DFT results

compound  space group  case  theory  remark  substitution energy E_sub [eV]
rhombohedral Y2InN  R-3m  P_N defect, 1-in-7 replacement  PET-MAD-S 1.6 (machine-learned potential)  -  1.24
monoclinic Y2IrSi  C2  Ag_Ir defect, 1-in-7 replacement  r2SCAN  -  1.48
triclinic Au2SnBi2  P-1  Hg_Au defect (7-fold site), 1-in-12 replacement  r2SCAN  doubtful: it includes the strain energy of another functional's geometry  0.85
trigonal Ga7AlN6As2  P3m1  Zn_Ga defect (site 4 of 7), 1-in-21 replacement  PBEsol  -  -0.67
stannite Cu2CdSiTe4  I-42m  Ir_Cd defect, 1-in-4 replacement  HSE06  doubtful: it includes the strain energy of another functional's geometry  2.48
monoclinic Y2Sc5AlN8  C2/m  P_N defect (next to 4 Sc and 2 Y), 1-in-16 replacement  PBEsol  -  3.29
tetragonal HfTa2Ge2  P4/mbm  Sb_Ge defect, 1-in-12 replacement  PET-MAD-S 1.6 (machine-learned potential)  -  1.53
monoclinic alumina  Pm  F_O defect (site 8 of 9), 1-in-18 replacement  HSE06  doubtful: it includes the strain energy of another functional's geometry  2.93
monoclinic NaLiH2S2  C2  I_S defect, 1-in-8 replacement  PBEsol+D3(BJ)  doubtful: it includes the strain energy of another functional's geometry  1.66
cubic PdZn7  Fm-3m  Co_Pd defect, 1-in-4 replacement  PBEsol  doubtful  1.00
monoclinic BaScCuSe3  P21/m  Sb_Se defect (next to 1 Cu and 2 Sc), 1-in-12 replacement  r2SCAN+rVV10  -  3.03
tetragonal LuCu2O4  I41/a  Cd_Cu defect, 1-in-8 replacement  r2SCAN  doubtful: the cells may differ in a second way, such as a distortion that only some of them made, so their differences needn't come from the stated change  -0.25
tetragonal Ag3Cu  P4/nmm  Au_Ag defect (site 3 of 3), 1-in-24 replacement  HSE06  -  -0.29
monoclinic MgCd4S2Se3  Cm  N_S defect (next to 4 Cd), 1-in-6 replacement  PBEsol  -  3.71
rhombohedral MoNiAl10  R-3  Rh_Ni defect, 1-in-4 replacement  BEEF-vdW  doubtful: it includes the strain energy of another functional's geometry  -1.39
double perovskite NaLa2RuO6  -  Rh_Ru defect, 1-in-4 replacement  r2SCAN  not the ground state; doubtful  1.81
orthorhombic Pb6SSe3Te2  Pmm2  Bi_Pb defect (site 1 of 6), 1-in-24 replacement  MACE-MPA-0 (machine-learned potential)  -  0.50
orthorhombic NbPtB  Cmcm  P_B defect, 1-in-10 replacement  HSE06  -  0.82
orthorhombic Cd3HgSe2Te2  Amm2  Sb_Te defect, 1-in-8 replacement  PET-OMat-S (machine-learned potential)  -  1.26
Ga6P4AsSb  Pm  Te substituting for As, 1 in 4  PET-OMat-S (machine-learned potential)  -  0.39
tetragonal ZrCuGe2  P4/nmm  As_Ge defect (4-fold site), 1-in-16 replacement  r2SCAN  -  -0.72
monoclinic YAu4  C2/m  Ag_Au defect, 1-in-24 replacement  MACE-MPA-0 (machine-learned potential)  -  0.27
triclinic Sc3S4  P-1  Br_S defect (5-fold site), 1-in-16 replacement  PBEsol  -  1.13
Zr2NiGe2  C2/m  Co substituting for Ni, 1 in 6  r2SCAN  -  0.42